Formula	Symmetry	Method	Result
triclinic C20H16O2	P-1, #2	r2SCAN+rVV10	nearest neighbours (C–H) 1.08 Å; nearest neighbours (C–O) 1.22 Å; nearest neighbours (C–C) 1.35 Å
tetragonal FeTi4	I4/mmm, #139	DFT-r2SCAN	nearest neighbours (Ti–Fe) 2.55 Å; nearest neighbours (Ti–Ti) 2.84 Å
Na4Sc3MoO8	R-3m	r2SCAN+U	nearest neighbours (Sc–O) 2.13 Å; nearest neighbours (Mo–O) 2.16 Å; nearest neighbours (Na–O) 2.39 Å
orthorhombic F6RbSrV	Imma, #74	r2SCAN+U	nearest neighbours (V–F) 1.91 Å; nearest neighbours (Sr–F) 2.36 Å; nearest neighbours (Rb–F) 2.82 Å
tetragonal Ag4Au5Pd	P4/mmm, #123	DFT-r2SCAN	nearest neighbours (Pd–Au) 2.82 Å; nearest neighbours (Ag–Au) 2.89 Å; nearest neighbours (Ag–Ag) 2.90 Å; nearest neighbours (Au–Au) 2.90 Å
trigonal La2MgZn6	P-3m1, #164	DFT-r2SCAN	nearest neighbours (Zn–Zn) 2.59 Å; nearest neighbours (Mg–Zn) 2.81 Å; nearest neighbours (La–Zn) 3.21 Å
Ra3PI2	C2/m	r2SCAN+rVV10	nearest neighbours (Ra–P) 3.27 Å; nearest neighbours (Ra–I) 3.54 Å
monoclinic ordered SrW0.5Mo0.5O3	P2_1/c, #14	r2SCAN+U	nearest neighbours (W–O) 1.91 Å; nearest neighbours (Mo–O) 2.10 Å; nearest neighbours (Sr–O) 2.54 Å